First-principles data

Calculations on Al₃SbI₆ (Cm) with r²SCAN+rVV10 yield a bulk modulus of 14 GPa. Calculations on RbSbO₃ (P6₃22) with r²SCAN+rVV10 yield a bulk modulus of 75 GPa. With DFT (r2SCAN), we obtain for HfZrCN (R3m) a bulk modulus of 255 GPa. With r²SCAN+rVV10, we obtain for Cs₂RbLi₂Te₂ (I4/mmm) a bulk modulus of 10 GPa. With r²SCAN+rVV10, we obtain for BaMg4Te4S (P213) a bulk modulus of 31 GPa. Calculations on Ti₄Mn₂CoSn (R3̄m) with DFT (r2SCAN) yield a bulk modulus of 97 GPa. Calculations on Zr₁₀Sn₃Ge₄ (P31m) (non-spin-polarized) with DFT (r2SCAN) yield a bulk modulus of 122 GPa. With DFT (r2SCAN), we obtain for ReB (Pnma) a bulk modulus of 384 GPa. With DFT (r2SCAN), we obtain for KCo₃O₆ (Pmm2) a bulk modulus of 62 GPa. With r²SCAN+U, we obtain for Mg₈MnMo₁₅O₃₂ (P1̄) a bulk modulus of 158 GPa. Calculations on Sr₃Zn₂As₂S₂ (C2/c) with r²SCAN+rVV10 yield a bulk modulus of 54 GPa. With DFT (r2SCAN), we obtain for Ca₁₅Ge₉O₃₂ (P1) a bulk modulus of 85 GPa.